DFT (r2SCAN) run on Ac₂Mn₂O₃Se₂ (I4/mmm) finished: average spin moment m_s per Mn site including the moments it induces = 5 μ_B